Calculations on the acac* → CH₃CCHC(CH₃)O* + O* step on the Al/Co-terminated (110) facet of CoAl (acac: acetylacetonate) with rev-vdW-DF2 yield a stretched C-O bond length in the TS geometry (bond breaking) of 1.76 Å, a modulus of the imaginary harmonic frequency of the transition structure on a rigid slab of 331 1/cm, a net Bader charge of the adsorbate at the transition state of -2.29 e and a zero-point energy contribution to the forward activation barrier of -0.05 eV.